DFT results

DFT-r2SCAN predicts that monoclinic Ca2Mg3Au2 (C2/m, no. 12) has a ρλ figure of merit along the worst transport axis of 24.6 ×10⁻¹⁶ Ω m².
DFT-r2SCAN gives tetragonal Mg4HfPd15 (P4/mmm, no. 123) a ρλ figure of merit along the worst transport axis of 16.6 ×10⁻¹⁶ Ω m².
DFT-r2SCAN gives tetragonal Ti5MoMn4 (P4/mmm, no. 123) a ρλ figure of merit along the worst transport axis of 122 ×10⁻¹⁶ Ω m².
DFT-r2SCAN gives tetragonal Zr2GeAs3 (P-4m2, no. 115) a ρλ figure of merit along the worst transport axis of 81.3 ×10⁻¹⁶ Ω m².
DFT-r2SCAN gives Y5Rh2In4 (Pbam) a ρλ figure of merit along the worst transport axis of 40.3 ×10⁻¹⁶ Ω m².
DFT-r2SCAN predicts that tetragonal VCo9Al2 (P4/mmm, no. 123) has a ρλ figure of merit along the worst transport axis of 27.7 ×10⁻¹⁶ Ω m² and a transport spin polarisation of 9 %.
DFT-r2SCAN gives orthorhombic LaY5In6 (Immm, no. 71) a ρλ figure of merit along the worst transport axis of 28.9 ×10⁻¹⁶ Ω m².
DFT-r2SCAN gives monoclinic Sr2RhGa2 (C2/m, no. 12) a ρλ figure of merit along the worst transport axis of 66.2 ×10⁻¹⁶ Ω m².
DFT-r2SCAN gives Pd4AuSb (C2/m) a ρλ figure of merit along the worst transport axis of 18.7 ×10⁻¹⁶ Ω m².
DFT-r2SCAN predicts that HfTiAl (P63/mmc) has a ρλ figure of merit along the worst transport axis of 14.8 ×10⁻¹⁶ Ω m².
DFT-r2SCAN gives tetragonal PrIrIn5 (P4/mmm, no. 123) a ρλ figure of merit along the worst transport axis of 26.0 ×10⁻¹⁶ Ω m².
r2SCAN+rVV10 gives monoclinic PdPt3Te8 (C2/m, no. 12) a ρλ figure of merit along the worst transport axis of 23.1 ×10⁻¹⁶ Ω m².
DFT-r2SCAN predicts that HfCo3Al2 (P-3m1) has a ρλ figure of merit along the worst transport axis of 26.2 ×10⁻¹⁶ Ω m².
DFT-r2SCAN predicts that tetragonal ZrPd4As2 (P42/mnm, no. 136) has a ρλ figure of merit along the worst transport axis of 16.8 ×10⁻¹⁶ Ω m².
DFT-r2SCAN predicts that hexagonal ZrNiP (P63/mmc, no. 194) has a ρλ figure of merit along the worst transport axis of 13.9 ×10⁻¹⁶ Ω m².
DFT-r2SCAN predicts that tetragonal LuAg2 (I4/mmm, no. 139) has a ρλ figure of merit along the worst transport axis of 17.2 ×10⁻¹⁶ Ω m².
DFT-r2SCAN gives Fe5Co3 (I4/mmm) a ρλ figure of merit along the worst transport axis of 15.9 ×10⁻¹⁶ Ω m² and a transport spin polarisation of 90 %.
DFT-r2SCAN gives tetragonal Sc2CoCu2 (I4/mmm, no. 139) a ρλ figure of merit along the worst transport axis of 24.8 ×10⁻¹⁶ Ω m² and a transport spin polarisation of 26 %.
DFT-r2SCAN gives orthorhombic Ag5In2 (Cccm, no. 66) a ρλ figure of merit along the worst transport axis of 12.5 ×10⁻¹⁶ Ω m².
DFT-r2SCAN predicts that monoclinic Ca2La3Pt2 (C2/m, no. 12) has a ρλ figure of merit along the worst transport axis of 48.0 ×10⁻¹⁶ Ω m².
DFT-r2SCAN predicts that tetragonal IrCuSn4 (I41/amd, no. 141) has a ρλ figure of merit along the worst transport axis of 18.7 ×10⁻¹⁶ Ω m².
DFT-r2SCAN predicts that trigonal ordered Hf0.75Ti0.25As0.5P0.5 (P3m1, no. 156) has a ρλ figure of merit along the worst transport axis of 50.3 ×10⁻¹⁶ Ω m².
DFT-r2SCAN predicts that trigonal MgCu8In3 (P3m1, no. 156) has a ρλ figure of merit along the worst transport axis of 25.2 ×10⁻¹⁶ Ω m².
DFT-r2SCAN gives Ba2Pd6ZnAs (C2/m) a ρλ figure of merit along the worst transport axis of 62.7 ×10⁻¹⁶ Ω m².